[r2SCAN] Sc2MoN4 (Fd-3m): theoretical density = 4.73 g/cm^3, energy above the lowest-energy combination of other phases = 120 meV per atom, cohesion energy = 6.01 eV atom⁻¹